First-principles data

According to Boltzmann equation in the hybrid HSE06, BiGa2S4 (P4/nnc) has a share of the lattice thermal conductivity that is tunnelling between modes at 300 K by the Boltzmann equation in HSE06 of 5.28 %, a ratio of the best direction's lattice thermal conductivity to the worst's at 300 K by the Boltzmann equation in HSE06 of 2.26, a lattice thermal conductivity in HSE06 at 300 K in the worst direction of 2.89 W/(m K), a mean width of the phonons, as a share of their frequency, at 300 K by the Boltzmann equation in HSE06 of 2.18 % and a mean lattice thermal conductivity at 300 K by the Boltzmann equation in HSE06 of 4.10 W/(m K).
At the r2SCAN level, the (211) surface of ErCu2In (Fm-3m) shows a work function of 3.77 eV.
According to r²SCAN, Reuss's bound at 300 K, SrYScTe4 (Pnma) has a Reuss bulk modulus at 300 K by r2SCAN of 43.1 GPa.
According to HSE06, KAlTe2 (I4/mcm) has a calculated least direct gap of 2.59 eV, a calculated band gap with spin-orbit coupling of 2.33 eV, a density of 4.06 g/cm³ and an energy above competing phases of 11 meV/atom.
According to r²SCAN+U, Cs2Fe2ZrMo6O24 (P-1) has a largest atomic moment of 4.03 μB, a magnetisation of 0.00 T and a lead of parallel spins over the best other order of -3 meV per magnetic atom.
At the HSE06 level, LuBi2O4Br (P4/mmm) shows a calculated least direct gap of 2.78 eV.
Measurements on W (Im-3m) find a work function of 4.35 eV ((221) face, 298 K, field emission). At the r2SCAN level, the (221) surface of W (Pm-3n) shows a work function of 4.37 eV.
According to r²SCAN+rVV10, Na2MgSnTe4 (C2) has a volume of 32.7 Å³ per atom.
According to r²SCAN+U, the (110) surface of KTl2MoF6 (Fm-3m) (remark: perhaps lowered by a distortion) has a surface energy of 0.23 J/m².
At the r2SCAN level, Ta3Cu2 (I4/mmm) shows a shear modulus of 70 GPa and a Young's modulus of 188 GPa.
According to r²SCAN+U, chromium antimonate (Cmmm) has a volume of 10.8 Å³ per atom.
According to r2SCAN, indium tellurate (P42/mnm) has a lattice thermal conductivity along a at 300 K by the Boltzmann equation in r2SCAN of 19.31 W/(m K), a lattice thermal conductivity along b at 300 K by the Boltzmann equation in r2SCAN of 19.31 W/(m K), a lattice thermal conductivity along c at 300 K by the Boltzmann equation in r2SCAN of 20.50 W/(m K), a free path beyond which half of the heat is carried at 300 K by the Boltzmann equation in r2SCAN of 72.8 nm, a mean lattice thermal conductivity with one isotope of each element at 300 K by the Boltzmann equation in r2SCAN of 19.91 W/(m K) and a share of the heat-carrying phonons' scattering that is by four-phonon collisions at 300 K by the Boltzmann equation in r2SCAN of 5.3 %.